DFT results

Within PBEsol, VRu3Te6 (R-3) is found to have a DOS near EF (about ±0.4 eV) of 0.500 states/eV per atom, a shear modulus (VRH average) of 53.92 GPa, an E_VRH of 135.7 GPa, an elastic constant C11 of 160.1 GPa, an elastic constant C12 of 61.65 GPa and an elastic constant C13 of 66.01 GPa.

Within r2SCAN, the (110) surface plane of zirconium titanium carbide (ZrTi2C3) (I4/mmm) (thickness t = 6.7 Å) is found to have an average nearest-neighbor distance ⟨dNN⟩ of 2.145 Å, a slab thickness between the outermost nuclei of 4.589 Å and a shortest interatomic distance of 2.075 Å.

tantalum silicide (TaSi2) (P3212) was studied in HSE06, where its DOS near EF (about ±0.4 eV) equals 0.246 states/eV per atom.

titanium tantalum boride (TiTaB3) (Cmcm) was studied in r2SCAN, where its lattice parameter along the a axis equals 3.258 Å, its unit cell dimension b equals 19.20 Å, its lattice constant c equals 3.077 Å, its D_calc equals 9.016 g/cc, its average nearest-neighbor distance ⟨dNN⟩ equals 2.007 Å and its shortest interatomic distance equals 1.741 Å.